DFT results

We ran DFT (r2SCAN) on Ti4NbC4 (space group C2/m) and found that its mean atomic volume is 11.6 Å³/atom.

We ran DFT (r2SCAN) on a (10-10)-oriented surface of trigonal TiVInC (titanium vanadium indium carbide) (space group P-3m1) and found that its surface energy is 1.80 J m⁻².

We ran DFT (r2SCAN) on monoclinic AgP2 (silver phosphide) (space group P21/c) and found that its lattice thermal conductivity along the most conductive direction at 300 K (BTE, r2SCAN) is 1.58 W/m-K.

We ran DFT (PBEsol) on orthorhombic intermetallic Ta6Nb5Rh (space group Immm) (wavelength: 633, thickness: 10) and found that its average C_abs/V of a small sphere in water (λ = 400–700 nm) is 12.8 μm² per μm³, its average C_abs/V of a small sphere in water (λ = 700–1350 nm) is 3.5 μm² per μm³ and its mean interband contribution to Im ε between 800 and 2500 nm is 46.5.